compound, system, method, remark, Ta 4f7/2 BE shift from the substrate signal [eV], initial-state contribution to the substrate-referenced tantalum 4f7/2 binding-energy shift [eV], final-state contribution to the Ta 4f7/2 core-level shift relative to the substrate peak [eV]
"bare cubic TaN(100), distorted", "surface Ta atom (bonded to 5 N, and to Cl of the adsorbate; 0.6 Å below the adsorbate-free surface's top heavy atom; one of 2 alike) beside intact adsorbed AlCl3, coverage 0.65 per nm²", r2SCAN ΔSCF on r2SCAN+rVV10 geometries, "its lab check passed, but had no case like this; the thin slab distorts; the surface is metastable, as it has a lower form; the slab is probably too thin, so it may be 0.4 eV off", -0.11, -0.21, 0.10